{"formula": "LiCo₄GaO₈", "sg": "R3̄m, rhombohedral", "xc": "HSE06 hybrid DFT", "lattice thermal conductivity along a at 300 K by the Boltzmann equation in HSE06 [W/(m K)]": 60.29, "lattice thermal conductivity along b at 300 K by the Boltzmann equation in HSE06 [W/(m K)]": 60.29, "lattice thermal conductivity along c at 300 K by the Boltzmann equation in HSE06 [W/(m K)]": 62.57, "free path beyond which half of the heat is carried at 300 K by the Boltzmann equation in HSE06 [nm]": 239.4, "mean lattice thermal conductivity with one isotope of each element at 300 K by the Boltzmann equation in HSE06 [W/(m K)]": 61.87, "share of the heat-carrying phonons' scattering that is by four-phonon collisions at 300 K by the Boltzmann equation in HSE06 [%]": 1.6}